Simulation summary

Compound; Space group; Case; Functional; Work function [eV]
Ru3Rh; P63/mmc; (10-10) surface; DFT (r2SCAN); 4.87